First-principles data

r²SCAN gives an O atom (bonded to 1 Ga and 3 Zn; 2.58 Å from the defect) at an O vacancy holding two H (charge 0; as two H on metals; the missing O was bonded to 4 Zn; nearest metals Zn at 2.0 Å, Zn at 2.1 Å, Zn at 2.4 Å, Zn at 2.8 Å and Zn at 2.9 Å) in amorphous Ga-Zn oxide (Ga:Zn = 1:5) (remark: not checked against measurements; a learned potential made the glass; includes a lasting rearrangement of the glass; with the core hole its sign may differ) an initial-state O 1s core-level binding energy shift relative to the O average in the defect-free film of 0.46 eV and an initial-state ΔBE(O 1s) vs. the same atom without the defect of -0.18 eV.

r²SCAN gives an O atom (bonded to 1 Ga and 3 Zn; 3.38 Å from the defect) at interstitial H (charge -1; as a hydroxyl; nearest metals Ga at 2.3 Å, Zn at 2.4 Å, Ga at 2.6 Å, Ga at 2.7 Å and Zn at 2.8 Å) in amorphous Ga-Zn-O with Ga:Zn = 1:2 (remark: not checked against measurements; a learned potential made the glass; it may ionize in a larger cell; metals trap two of the electrons, and in HSE06 such forms are almost never as stable as charge +1; without the cell's charged background, about 0.2 eV higher per unit of positive charge; with the core hole its sign may differ) an initial-state O 1s core-level binding energy shift relative to the O average in the defect-free film of 0.39 eV and an initial-state ΔBE(O 1s) vs. the same atom without the defect of 0.03 eV.

r²SCAN gives an O atom (bonded to 2 In and 2 Zn; 3.38 Å from the defect) at an O vacancy with one H 3.4 Å away (charge -1; as H on metal; the missing O was bonded to 1 In, 1 Ga and 2 Zn; the metals nearest to the vacant site are In at 1.4 Å, In at 2.1 Å, In at 2.1 Å, Zn at 3.0 Å and Ga at 3.4 Å) in a-In–Ga–Zn–O with cation ratio In:Ga:Zn = 4:2:3 (remark: not checked against measurements; a learned potential made the glass; metals trap two of the electrons, and in HSE06 such forms are almost never as stable as charge +1; without the cell's charged background, about 0.2 eV higher per unit of positive charge; with the core hole its sign may differ) an initial-state O 1s core-level binding energy shift relative to the O average in the defect-free film of -0.46 eV and an initial-state ΔBE(O 1s) vs. the same atom without the defect of -0.11 eV.

r²SCAN predicts that an O atom (bonded to 1 Ga and 2 Zn; 3.07 Å from the defect) at an O vacancy (charge 0; the missing O was bonded to 1 Ga and 2 Zn; nearest metals Ga at 1.5 Å, Zn at 1.6 Å, Zn at 1.8 Å, Zn at 2.9 Å and Zn at 3.8 Å) in amorphous Ga-Zn-O with Ga:Zn = 1:1 (remark: not checked against measurements; a learned potential made the glass; with the core hole its sign may differ) has an initial-state O 1s core-level binding energy shift relative to the O average in the defect-free film of -0.28 eV and an initial-state ΔBE(O 1s) vs. the same atom without the defect of 0.05 eV.

r²SCAN predicts that an O atom (bonded to 1 In and 2 Ga; 3.27 Å from the defect) at interstitial H (charge -1; as a hydroxyl; nearest metals Ga at 2.3 Å, Ga at 2.4 Å, Ga at 2.6 Å, Ga at 3.0 Å and In at 3.3 Å) in amorphous In-Ga-O with In:Ga = 1:2 (remark: not checked against measurements; a learned potential made the glass; metals trap two of the electrons, and in HSE06 such forms are almost never as stable as charge +1; without the cell's charged background, about 0.2 eV higher per unit of positive charge; with the core hole its sign may differ) has an initial-state O 1s core-level binding energy shift relative to the O average in the defect-free film of 0.37 eV and an initial-state ΔBE(O 1s) vs. the same atom without the defect of 0.20 eV.

r²SCAN predicts that an O atom (bonded to 1 In and 3 Zn; 3.44 Å from the defect) at an O vacancy (charge +2; the missing O was bonded to 3 In and 1 Zn; nearest metals In at 2.2 Å, Zn at 2.4 Å, In at 2.4 Å, In at 2.5 Å and Zn at 2.8 Å) in a-In–Ga–Zn–O with cation ratio In:Ga:Zn = 2:1:3 (remark: not checked against measurements; a learned potential made the glass; without the cell's charged background, about 0.2 eV higher per unit of positive charge; with the core hole its sign may differ) has an initial-state O 1s core-level binding energy shift relative to the O average in the defect-free film of 0.57 eV and an initial-state ΔBE(O 1s) vs. the same atom without the defect of 0.34 eV.

r²SCAN gives an O atom (bonded to 2 In and 2 Zn; 3.41 Å from the defect) at an O vacancy with one H 2.4 Å away (charge -1; as H on metal; the missing O was bonded to 2 In and 2 Zn; the metals nearest to the vacant site are In at 1.8 Å, Zn at 2.2 Å, In at 2.4 Å, Zn at 2.4 Å and Zn at 3.5 Å) in amorphous In-Zn-O with In:Zn = 1:2 (remark: not checked against measurements; a learned potential made the glass; it may ionize in a larger cell; metals trap two of the electrons, and in HSE06 such forms are almost never as stable as charge +1; without the cell's charged background, about 0.2 eV higher per unit of positive charge; with the core hole its sign may differ) an initial-state O 1s core-level binding energy shift relative to the O average in the defect-free film of 0.16 eV and an initial-state ΔBE(O 1s) vs. the same atom without the defect of 0.02 eV.

r²SCAN gives an O atom (bonded to 1 In and 2 Ga; 2.94 Å from the defect) at an O vacancy holding one H (charge -1; as H on metal; the missing O was bonded to 3 In; nearest metals In at 1.8 Å, In at 2.3 Å, In at 2.5 Å, Zn at 2.9 Å and Ga at 3.0 Å) in a-In–Ga–Zn–O with cation ratio In:Ga:Zn = 2:3:1 (remark: not checked against measurements; a learned potential made the glass; metals trap two of the electrons, and in HSE06 such forms are almost never as stable as charge +1; without the cell's charged background, about 0.2 eV higher per unit of positive charge; with the core hole its sign may differ) an initial-state O 1s core-level binding energy shift relative to the O average in the defect-free film of 0.23 eV and an initial-state ΔBE(O 1s) vs. the same atom without the defect of 0.37 eV.

r²SCAN predicts that an O atom (bonded to 3 Ga; 2.84 Å from the defect) (the higher in shift of 2 such) at an O vacancy with two H 3.9 and 4.1 Å away (charge 0; as two H on metals; the missing O was bonded to 3 Ga; the metals nearest to the vacant site are Ga at 2.1 Å, Ga at 2.1 Å, Ga at 2.8 Å, Ga at 2.9 Å and Ga at 2.9 Å) in amorphous In-Ga-O with In:Ga = 1:5 (remark: not checked against measurements; a learned potential made the glass; includes a lasting rearrangement of the glass; with the core hole its sign may differ) has an initial-state O 1s core-level binding energy shift relative to the O average in the defect-free film of 0.63 eV and an initial-state ΔBE(O 1s) vs. the same atom without the defect of 0.35 eV.

r²SCAN gives an O atom (bonded to 2 Ga and 1 Zn; 2.88 Å from the defect) at interstitial H (charge -1; as a hydroxyl; nearest metals Ga at 2.3 Å, Zn at 2.5 Å, Zn at 3.0 Å, In at 3.2 Å and Zn at 3.4 Å) in a-In–Ga–Zn–O with cation ratio In:Ga:Zn = 1:3:2 (remark: not checked against measurements; a learned potential made the glass; metals trap two of the electrons, and in HSE06 such forms are almost never as stable as charge +1; without the cell's charged background, about 0.2 eV higher per unit of positive charge; with the core hole its sign may differ) an initial-state O 1s core-level binding energy shift relative to the O average in the defect-free film of 0.40 eV and an initial-state ΔBE(O 1s) vs. the same atom without the defect of -0.04 eV.

r²SCAN gives an O atom (neighbours Ga at 1.82 Å (which has 4 O), Ga at 1.85 Å (4 O), Zn at 2.22 Å (5 O)) in a-In–Ga–Zn–O with cation ratio In:Ga:Zn = 1:4:1 (defect-free, quenched sample 5) (remark: not checked against measurements; a learned potential made the glass) an initial-state O 1s core-level binding energy shift relative to the O average in the defect-free film of 0.25 eV.

r²SCAN predicts that an O atom (neighbours Zn at 1.91 Å (which has 4 O), Zn at 1.97 Å (3 O), In at 2.04 Å (4 O); 2.39 Å from the defect) at an O vacancy (charge 0; the missing O was bonded to 2 In and 2 Zn; nearest metals Zn at 1.6 Å, Zn at 1.8 Å, In at 1.8 Å, In at 2.5 Å and Zn at 3.7 Å) in a-In–Ga–Zn–O with cation ratio In:Ga:Zn = 3:1:1 (remark: not checked against measurements; a learned potential made the glass; with the core hole its sign may differ) has an initial-state O 1s core-level binding energy shift relative to the O average in the defect-free film of -0.14 eV and an initial-state ΔBE(O 1s) vs. the same atom without the defect of 0.52 eV.

r²SCAN predicts that an O atom (bonded to 2 In and 2 Zn; 3.16 Å from the defect) at interstitial H (charge -1; as H on metal; nearest metals Zn at 1.7 Å, Zn at 1.7 Å, Zn at 2.9 Å, Zn at 3.1 Å and Zn at 3.2 Å) in amorphous In-Zn-O with In:Zn = 1:5 (remark: not checked against measurements; a learned potential made the glass; usually not the lowest form at this charge; without the cell's charged background, about 0.2 eV higher per unit of positive charge; with the core hole its sign may differ) has an initial-state O 1s core-level binding energy shift relative to the O average in the defect-free film of -0.05 eV and an initial-state ΔBE(O 1s) vs. the same atom without the defect of 0.16 eV.

r²SCAN predicts that an O atom (neighbours Ga at 1.91 Å (which has 5 O), In at 2.04 Å (5 O), In at 2.07 Å (5 O); 3.92 Å from the defect) at an O vacancy (charge +2; the missing O was bonded to 3 In and 1 Ga; nearest metals Ga at 1.8 Å, In at 2.1 Å, In at 2.1 Å, In at 2.6 Å and Ga at 3.8 Å) in amorphous In-Ga-O with In:Ga = 2:1 (remark: not checked against measurements; a learned potential made the glass; includes a lasting rearrangement of the glass; without the cell's charged background, about 0.2 eV higher per unit of positive charge; with the core hole its sign may differ) has an initial-state O 1s core-level binding energy shift relative to the O average in the defect-free film of -0.18 eV and an initial-state ΔBE(O 1s) vs. the same atom without the defect of 0.53 eV.

r²SCAN gives an O atom (bonded to 1 In and 2 Ga; 3.81 Å from the defect) at interstitial H (charge +1; as a hydroxyl; nearest metals Ga at 2.5 Å, Ga at 2.5 Å, Zn at 2.6 Å, In at 2.7 Å and In at 2.7 Å) in a-In–Ga–Zn–O with cation ratio In:Ga:Zn = 2:1:2 (remark: not checked against measurements; a learned potential made the glass; includes a lasting rearrangement of the glass; without the cell's charged background, about 0.2 eV higher per unit of positive charge; with the core hole its sign may differ) an initial-state O 1s core-level binding energy shift relative to the O average in the defect-free film of 0.13 eV and an initial-state ΔBE(O 1s) vs. the same atom without the defect of -0.29 eV.

r²SCAN gives an O atom (bonded to 2 In and 2 Zn; 3.13 Å from the defect) at an O vacancy holding one H (charge +1; as H on metal; the missing O was bonded to 4 In; nearest metals In at 2.1 Å, In at 2.2 Å, In at 2.4 Å, In at 2.8 Å and Zn at 3.7 Å) in amorphous In-Zn-O with In:Zn = 2:1 (remark: not checked against measurements; a learned potential made the glass; the structure isn't a minimum in HSE06; without the cell's charged background, about 0.2 eV higher per unit of positive charge; with the core hole its sign may differ) an initial-state O 1s core-level binding energy shift relative to the O average in the defect-free film of 0.61 eV and an initial-state ΔBE(O 1s) vs. the same atom without the defect of -0.02 eV.